With r²SCAN, we obtain for MgZnS2 (I-42d) (remark: without LO-TO splitting) a highest-frequency Γ mode without LO–TO splitting of 356 cm⁻¹.
With r²SCAN+rVV10, we obtain for elpasolite cesium lithium yttrium chloride (remark: without LO-TO splitting) a highest-frequency Γ mode without LO–TO splitting of 290 cm⁻¹.
With r²SCAN, we obtain for C₃Cs₄O₁₁Pa (C2/c) (remark: without LO-TO splitting) a highest-frequency Γ mode without LO–TO splitting of 1515 cm⁻¹.
With r²SCAN, we obtain for Ba₂Cu₃F₂O₄ (I4/mmm) (remark: without LO-TO splitting) a highest-frequency Γ mode without LO–TO splitting of 596 cm⁻¹.